compound & symmetry & theory & energy of formation [eV/atom] \\
\hline
LiNiNp$_2$S$_5$ & Cmc2$_1$, #36 & r2SCAN meta-GGA & -1.6 \\